formula  symmetry  case  method  result
intermetallic Hf₃Cr₂In₃  Immm, #71  in the ferromagnetic phase  HSE06  calculated energy gap 0.00 eV
ScMn6Al2Ge4  P-6m2  spins ferromagnetic  TASK  net magnetic moment μ 1.12 μB/atom
Al₂SeTe  P3m1, #156  -  HSE06+D3  K0 21 GPa
ST12 Ge  -  under biaxial strain of +3% in the (100) plane, other dimensions fixed  r²SCAN  median optical excitation energy 2.296 eV; strain-induced change in total energy 16.31 meV atom⁻¹; average in-plane stress (σxx + σyy)/2 (tensile > 0) 4.160 GPa